At the rev-vdW-DF2 level, solid C16H48O2Si8 (SMILES C[Si](C)(C)O[Si]1(C)[Si](C)(C)[Si](C)(C)[Si](C)(O[Si](C)(C)C)[Si](C)(C)[Si]1(C)C) (molecular crystal, space group P21/c, 2 formula units per primitive cell) shows an average Si–O bond length of 1.668 angstrom, an average Si–C bond length of 1.892 angstrom, a mean Si-Si bond length of 2.359 Å, a shortest intermolecular d(C···H) of 2.84 angstrom, a minimum intermolecular H–H distance of 2.29 angstrom and a minimum intermolecular C–C distance of 3.82 angstrom.